Simulation summary

Compound  Symmetry  Case  Functional  Average volume per atom [Å³ per atom]
tetragonal ordered PbNb0.5Ta0.5O3  P4/mmm  under 8 GPa pressure  PBEsol  12.7